[PBEsol] Cs2Cd2OSe2 (C2/m): computed smallest direct gap = 1.499 eV
[HSE12s] trigonal Na3InCl6 (P-31c), (0001) slab, 6.2 Å thick: computed smallest direct gap = 5.668 eV
[HSE06] Mg2Pb3S3Se2 (R-3m), (11-20) slab, 6.0 Å thick: computed smallest direct gap = 0.816 eV
[r2SCAN+D3(BJ)-ATM+SOC] Sc2In3N5 (R3m): computed smallest direct gap = 1.162 eV
[MS-PBEl] CaPdSeO6 (P312), (11-20) surface, 5.0 Å film: computed smallest direct gap = 1.198 eV
[HSE12] HgZn4S3Te2 (R3m), (11-20) surface, 6.1 Å film: computed smallest direct gap = 2.852 eV
[HSE06] KNaPdS2 (Cmc21), (010) surface, 16.5 Å film: computed smallest direct gap = 1.769 eV
[HSE06] BaMgPF (P4/nmm), (100) slab, 8.6 Å thick: computed smallest direct gap = 2.203 eV
[r2SCAN] Al2Se3, (110) film, about 7 Å thick: computed smallest direct gap = 2.913 eV
[PBEsol] ordered Cd0.4Zn0.6S (Cm), (010) slab, 5.8 Å thick: computed smallest direct gap = 2.098 eV
[HSE06] BaAgInP2 (C2/m), (001) surface, 9.1 Å film: computed smallest direct gap = 0.977 eV
[HSE06] CsIrS2 (P63/mmc): computed smallest direct gap = 2.384 eV
[sX-LDA] MgCd2O3 (Cmc21), (100) slab, 10.5 Å thick: computed smallest direct gap = 2.261 eV
[HSE06] YSc2In2N5 (I4/mmm), (110) slab, 4.6 Å thick: computed smallest direct gap = 1.047 eV
[HSE06+D3] Sc2CF2 (R-3m), sheet, 3 layers: computed smallest direct gap = 2.408 eV
[HSE06] K2CuNbSe4 (Fddd): computed smallest direct gap = 2.698 eV